DFT results

With PBEsol, we obtain for Fe5NiGa2 (I4/mmm) (-1% equibiaxial strain in (100)) a lowest optical phonon at the zone centre (negative if imaginary) of 107.5 cm⁻¹.
Calculations on Ta2WRu3 (Amm2) with PET-MAD-S 1.6 (machine-learned potential) yield a lowest optical phonon at the zone centre (negative if imaginary) of 81.75 cm⁻¹.
Calculations on Co2NiGe2 (R3m) (+1.6% uniaxial strain along [11-20]) with SevenNet-l3i5 (machine-learned potential) yield a lowest optical phonon at the zone centre (negative if imaginary) of 130.8 cm⁻¹.
With LDA, we obtain for NaH2N (P-42_1m) a lowest optical phonon at the zone centre (negative if imaginary) of 153.8 cm⁻¹.
Calculations on CuAsTe (P-3m1) with r2SCAN yield a lowest optical phonon at the zone centre (negative if imaginary) of 40.19 cm⁻¹.
With HSE06, we obtain for Sc2Mg (Cmcm) a lowest optical phonon at the zone centre (negative if imaginary) of 72.95 cm⁻¹.
With HSE06, we obtain for WCo3Al2 (P4/mmm) (+0.75% equibiaxial strain in (001)) a lowest optical phonon at the zone centre (negative if imaginary) of 120.6 cm⁻¹.
With PET-OMAD-S (machine-learned potential), we obtain for In5As2Sb3 (R3m) (+1.5% equibiaxial strain in (11-20)) a lowest optical phonon at the zone centre (negative if imaginary) of 26.37 cm⁻¹.
Calculations on WV2C2 (R-3m) with SevenNet-l3i5 (machine-learned potential) yield a lowest optical phonon at the zone centre (negative if imaginary) of 64.86 cm⁻¹.
With MACE-MPA-0 (machine-learned potential), we obtain for Ti6Ga2C (P4/mmm) a lowest optical phonon at the zone centre (negative if imaginary) of 123.7 cm⁻¹.
Calculations on Pt2CuAl (I4/mmm) with PBEsol yield a lowest optical phonon at the zone centre (negative if imaginary) of 95.72 cm⁻¹.
With Stillinger-Weber (force field), we obtain for Hg2CdSeTe2 (Cm) a lowest optical phonon at the zone centre (negative if imaginary) of 51.44 cm⁻¹.
Calculations on Mg2Zn2STe3 (Pmm2) (uniaxial [100] strain of +2%) with r2SCAN yield a lowest optical phonon at the zone centre (negative if imaginary) of 50.01 cm⁻¹, a mean electronic relative permittivity of 5.981 and a long-wavelength refractive index (mean over directions) of 2.446.
With HSE06, we obtain for Cu4Si (Im-3m) a lowest optical phonon at the zone centre (negative if imaginary) of -73.64 cm⁻¹.
With HSE06, we obtain for TiCuAl3 (I4mm) a lowest optical phonon at the zone centre (negative if imaginary) of 118.8 cm⁻¹.
Calculations on In2Al3N2Sb3 (R3m) with r2SCAN yield a lowest optical phonon at the zone centre (negative if imaginary) of -105.2 cm⁻¹.
With r2SCAN, we obtain for Cu2ZnY2Se5 (Cm) (in the unit cell of Cu2ZnIn2Se5) a lowest optical phonon at the zone centre (negative if imaginary) of 16.36 cm⁻¹.
Calculations on beta-AuSe with optB88-vdW yield a lowest optical phonon at the zone centre (negative if imaginary) of 54.28 cm⁻¹.
With PET-MAD-S 1.6 (machine-learned potential), we obtain for SrAg2PbS4 (I-42m) (uniaxial [100] strain of +0.75%) a lowest optical phonon at the zone centre (negative if imaginary) of 52.67 cm⁻¹.
With MACE-MPA-0 (machine-learned potential), we obtain for LaYMn2Co2Sb4 (C222) (remark: doubtful: it relaxed to a cell whose proportions differ from the given one's by over 8%) a lowest optical phonon at the zone centre (negative if imaginary) of 31.97 cm⁻¹.
Calculations on CoPtNi (Imm2) with PBEsol yield a lowest optical phonon at the zone centre (negative if imaginary) of 148.5 cm⁻¹.
With r2SCAN, we obtain for SiC (P42/mnm) a lowest optical phonon at the zone centre (negative if imaginary) of 156.3 cm⁻¹, a mean lattice thermal conductivity at 300 K of 419.6 W/(m K), a lattice thermal conductivity across the c axis at 300 K of 354.9 W/(m K), a lattice thermal conductivity along the c axis at 300 K of 548.9 W/(m K) and a mean lattice thermal conductivity at 300 K with a single isotope of each element of 458.4 W/(m K). As measured, SiC (4H, P63mc) has a thermal conductivity of 345 W/(m K) (single crystal, along c, 300 K, semi-insulating). As measured, SiC (6H, P63mc) has a thermal conductivity of 4.9 W/(cm K) (293 K, doping 1e17 cm-3). As measured, SiC (α, P63mc) has a thermal conductivity of 490 W/(m K) (in the basal plane).
With MACE-MPA-0 (machine-learned potential), we obtain for LaWO4 (Cmmm) (in the unit cell of ScWO4) (remark: doubtful: it relaxed to a cell whose proportions differ from the given one's by over 8%) a lowest optical phonon at the zone centre (negative if imaginary) of -224.4 cm⁻¹.
Calculations on AgIn3As2S2 (P-4m2) with LDA yield a lowest optical phonon at the zone centre (negative if imaginary) of 34.75 cm⁻¹.
Calculations on SrHgCu2As2 (P-3m1) with PET-OMat-S (machine-learned potential) yield a lowest optical phonon at the zone centre (negative if imaginary) of 53.00 cm⁻¹.
Calculations on In2Al3Sb5 (I-4m2) (pressurized to 1 GPa) with MACE-MPA-0+D3(BJ) (machine-learned potential) yield a lowest optical phonon at the zone centre (negative if imaginary) of 37.23 cm⁻¹.
With MACE-MPA-0 (machine-learned potential), we obtain for NbAu2 (I4/mmm) a lowest optical phonon at the zone centre (negative if imaginary) of 118.2 cm⁻¹.
Calculations on A15 Ti3Ir (+3.6% equibiaxial strain in (001)) with HSE12s yield a lowest optical phonon at the zone centre (negative if imaginary) of 98.73 cm⁻¹.
With HSE06, we obtain for TaNbMn (Imma) (remark: doubtful) a lowest optical phonon at the zone centre (negative if imaginary) of 116.2 cm⁻¹.
With PBEsol, we obtain for Hf2GeN4 (I-42d) (+1.2% uniaxial strain along [001]) a lowest optical phonon at the zone centre (negative if imaginary) of 76.95 cm⁻¹, a mean electronic relative permittivity of 7.750, a long-wavelength refractive index (mean over directions) of 2.784 and a birefringence (extraordinary less ordinary index) of 0.126.
Calculations on Fe3MnCo2 (Cmmm) with PET-OMat-S (machine-learned potential) yield a lowest optical phonon at the zone centre (negative if imaginary) of 180.2 cm⁻¹.
Calculations on Pb2Fe2OS2F2 (I4/mmm) (-1% equibiaxial strain in (001)) with PBEsol yield a lowest optical phonon at the zone centre (negative if imaginary) of 47.16 cm⁻¹.